Calculated properties

Calculations on Ba-doped antipolar orthorhombic Pbca Hf<sub>0.75</sub>Zr<sub>0.25</sub>O<sub>2</sub> with 6.25% Ba on the cation sites and 3.12% charge-compensating O vacancies on the O sites (no applied stress, one SQS realization with cell contents Hf<sub>23</sub>Zr<sub>7</sub>Ba<sub>2</sub>O<sub>62</sub>) with LDA (remark: not checked against measurements) yield a shortest edge of the pseudocubic cell of 4.952 Å, a middle edge of the pseudocubic cell of 5.067 Å and a longest edge of the pseudocubic cell of 5.229 Å.
With r2SCAN+rVV10, we obtain for monoclinic P21/c Hf<sub>0.5</sub>Zr<sub>0.5</sub>O<sub>2</sub> co-doped with La (6.25%) and Ta (6.25%) on the cation sublattice (in-plane cell vectors of the polar phase's (001) plane scaled by +2% biaxial strain, own orientation of lowest energy, one special quasi-random Hf<sub>14</sub>Zr<sub>14</sub>La<sub>2</sub>Ta<sub>2</sub>O<sub>64</sub> cell) (remark: not checked against measurements) a shortest edge of the pseudocubic cell of 5.164 Å, a middle edge of the pseudocubic cell of 5.180 Å and a longest edge of the pseudocubic cell of 5.378 Å.
With r2SCAN, we obtain for the polar Pca2₁ phase of ZrO<sub>2</sub> with 6.25 cat.% In and compensating vacancies on 1.56% of O sites (in-plane cell vectors of the polar phase's (001) plane scaled by 0% biaxial strain, own orientation of lowest energy, one special quasi-random Zr<sub>30</sub>In<sub>2</sub>O<sub>63</sub> cell) (remark: not checked against measurements) a shortest edge of the pseudocubic cell of 5.080 Å, a middle edge of the pseudocubic cell of 5.114 Å and a longest edge of the pseudocubic cell of 5.285 Å.
Calculations on the polar Pca2₁ phase of HfO<sub>2</sub> with 6.25 cat.% Gd and compensating vacancies on 1.56% of O sites (in-plane cell vectors of the polar phase's (111) plane scaled by +1% biaxial strain, own orientation of lowest energy, one special quasi-random Hf<sub>30</sub>Gd<sub>2</sub>O<sub>63</sub> cell) with r2SCAN+rVV10 (remark: not checked against measurements) yield a shortest edge of the pseudocubic cell of 5.059 Å, a middle edge of the pseudocubic cell of 5.096 Å and a longest edge of the pseudocubic cell of 5.269 Å.
Calculations on polar orthorhombic (Pca21) ZrO2 with Mg on 6.25% of the cation sites and compensating vacancies on 3.12% of the O sites (clamped to the polar phase's (001) plane at 0% biaxial strain, in its own lowest orientation, one quasi-random Zr30Mg2O62 cell) with r2SCAN+rVV10 (remark: not checked against measurements; the best-oriented polar phase is strongly distorted) yield a shortest edge of the pseudocubic cell of 5.067 Å, a middle edge of the pseudocubic cell of 5.080 Å and a longest edge of the pseudocubic cell of 5.239 Å.
Calculations on Sc-doped antipolar orthorhombic Pbca Hf<sub>0.75</sub>Zr<sub>0.25</sub>O<sub>2</sub> with 6.25% Sc on the cation sites and 1.56% charge-compensating O vacancies on the O sites (no applied stress, one SQS realization with cell contents Hf<sub>23</sub>Zr<sub>7</sub>Sc<sub>2</sub>O<sub>63</sub>) with LDA (remark: not checked against measurements) yield a shortest edge of the pseudocubic cell of 4.958 Å, a middle edge of the pseudocubic cell of 5.020 Å and a longest edge of the pseudocubic cell of 5.177 Å.
With LDA, we obtain for Eu-doped antipolar orthorhombic Pbca Hf<sub>0.5</sub>Zr<sub>0.5</sub>O<sub>2</sub> with 12.5% Eu on the cation sites and 3.12% charge-compensating O vacancies on the O sites (no applied stress, one SQS realization with cell contents Hf<sub>14</sub>Zr<sub>14</sub>Eu<sub>4</sub>O<sub>62</sub>) (remark: not checked against measurements) a shortest edge of the pseudocubic cell of 5.045 Å, a middle edge of the pseudocubic cell of 5.091 Å and a longest edge of the pseudocubic cell of 5.188 Å.
Calculations on (Sc,W)-codoped HfO<sub>2</sub> in the non-polar Pbcn phase, with Sc on 6.25% and W on 3.12% of cation sites (no applied stress, one SQS realization with cell contents Hf<sub>29</sub>Sc<sub>2</sub>WO<sub>64</sub>) with r2SCAN (remark: not checked against measurements) yield a shortest edge of the pseudocubic cell of 4.894 Å, a middle edge of the pseudocubic cell of 5.217 Å and a longest edge of the pseudocubic cell of 5.737 Å.